DFT results

r2SCAN+rVV10 gives a free-standing (001) slab of polar orthorhombic (Pca21) ZrO2 with 6 cation layers (polar axis: c, cell: 1x2 (53 Å²), positive face: F⁻ added, negative face: F replaces O, 1 of each per cell) (remark: not checked against measurements; the k-mesh can miss a band edge) an electron affinity (from the bulk band edge, polarization's positive face) of 3.85 eV and an electron affinity (from the bulk band edge, polarization's negative face) of 3.39 eV. r2SCAN+rVV10 gives a substrate-free Hf0.5Zr0.5O2 film 8 cation layers thick, cut parallel to the (001) plane of the monoclinic P21/c crystal (alternating Hf/Zr atomic layers, clean surfaces) (remark: not checked against measurements; the k-mesh can miss a band edge) an electron affinity (from the bulk band edge, face with the higher vacuum level) of 3.43 eV and an electron affinity (from the bulk band edge, face with the lower vacuum level) of 3.26 eV.